First-principles data

In-Ga-O in the amorphous phase (In:Ga at. ratio 1:5), O atom (neighbours Ga at 1.84 Å (which has 4 O), Ga at 1.84 Å (3 O), In at 2.19 Å (6 O); 2.59 Å from the defect) at an O vacancy (charge +1; the missing O was bonded to 3 Ga; nearest metals Ga at 1.7 Å, Ga at 1.8 Å, Ga at 2.3 Å, Ga at 2.7 Å and Ga at 3.4 Å) by HSE06 on r2SCAN geometries (remark: not checked against measurements; a learned potential made the glass; the structure isn't a minimum in HSE06; this form is never the stable one in HSE06) => A<sub>iso</sub>(¹⁷O) -48.5 MHz, ¹⁷O HFC tensor principal value of least magnitude -36.5 MHz, intermediate-magnitude principal value of the ¹⁷O hyperfine tensor -37.0 MHz, ¹⁷O HFC tensor principal value of greatest magnitude -71.9 MHz